{"formula": "zinc silver rhodium hydride (ZnAgRhH6)", "sg": "No. 216", "xc": "r²SCAN", "formation energy per atom [eV/atom]": 0.11}
{"formula": "B5N4Sb", "sg": "No. 44", "xc": "HSE", "formation energy per atom [eV/atom]": -0.23}
{"formula": "cesium silver telluride (CsAgTe)", "sg": "No. 129", "xc": "BEEF-vdW", "formation energy per atom [eV/atom]": -0.64}
{"formula": "cesium rubidium tungsten bromide (Cs2RbWBr6)", "sg": "No. 225", "xc": "PET-MAD-S 1.6 (machine-learned potential)", "formation energy per atom [eV/atom]": -1.39}
{"formula": "ordered ScSe0.5Te0.5", "sg": "No. 166", "xc": "SOGGA", "formation energy per atom [eV/atom]": -1.42}
{"formula": "W2Ni6Mg3Zn", "sg": "I4mm", "xc": "r²SCAN", "formation energy per atom [eV/atom]": -0.05}
{"formula": "Ba-Zn-Sn compound Ba2ZnSn", "sg": "No. 225", "xc": "MS1", "formation energy per atom [eV/atom]": -0.47}
{"formula": "Sr3S2Se", "sg": "No. 164", "xc": "r²SCAN", "formation energy per atom [eV/atom]": -2.45}
{"formula": "ordered Mg0.25Cd0.5Zn0.25Se", "sg": "No. 160", "xc": "DFT-LDA", "formation energy per atom [eV/atom]": -0.72}
{"formula": "iridium rhodium zinc silicide (IrRhZnSi)", "sg": "No. 216", "xc": "GGA-PBEsol", "formation energy per atom [eV/atom]": -0.57}
{"formula": "ordered Na0.5Li1.5BF5", "sg": "No. 12", "xc": "GGA-PBEsol", "formation energy per atom [eV/atom]": -2.93}
{"formula": "copper bismuth selenide (Cu3BiSe4)", "sg": "No. 121", "xc": "SevenNet-0 (machine-learned potential)", "formation energy per atom [eV/atom]": -0.19}
{"formula": "MgBeSi2P4", "sg": "I-4", "xc": "r²SCAN", "formation energy per atom [eV/atom]": -0.44}
{"formula": "SnGe2", "sg": "I41/amd", "xc": "PET-MAD-S 1.6 (machine-learned potential)", "formation energy per atom [eV/atom]": 0.04}
{"formula": "SrHfSe3 (strontium hafnium selenide)", "sg": "No. 2", "xc": "optPBE-vdW", "formation energy per atom [eV/atom]": -1.61}
{"formula": "In-Sc-Zr compound InSc2Zr", "sg": "No. 123", "xc": "PET-MAD-S 1.6 (machine-learned potential)", "formation energy per atom [eV/atom]": -0.29}
{"formula": "Ca3P2O8", "sg": "No. 12", "xc": "r2SCAN+D3(BJ)-ATM", "formation energy per atom [eV/atom]": -3.17, "observed": "Ca3P2O8 (whitlockite, R3c): formation enthalpy = -986.2 kcal/mol (298 K)"}
{"formula": "ordered Hg0.2Mg0.8Se0.4Te0.6", "sg": "No. 160", "xc": "TPSS", "remark": "doubtful: it includes the strain energy of another functional's geometry", "formation energy per atom [eV/atom]": -0.88}
{"formula": "magnesium copper cadmium selenide (MgCuCd2Se4)", "sg": "No. 121", "xc": "r²SCAN", "formation energy per atom [eV/atom]": -0.72}
{"formula": "ScAlCO", "sg": "No. 166", "xc": "HSE", "formation energy per atom [eV/atom]": -1.87}
{"formula": "Pt-Pd-Ag-Mg compound PtPdAgMg", "sg": "No. 47", "xc": "vdW-DF2", "formation energy per atom [eV/atom]": -0.50}
{"formula": "iron aluminum germanide (Fe4Al3Ge)", "sg": "No. 229", "xc": "RPA@PBEsol", "remark": "doubtful: it includes the strain energy of another functional's geometry", "formation energy per atom [eV/atom]": -0.19}
{"formula": "YScAsTe", "sg": "No. 160", "xc": "PET-OMat-S (machine-learned potential)", "formation energy per atom [eV/atom]": -1.39}
{"formula": "Sr-Al-Sn compound SrAlSn3", "sg": "No. 107", "xc": "rVV10", "remark": "doubtful: it includes the strain energy of another functional's geometry", "formation energy per atom [eV/atom]": -0.22}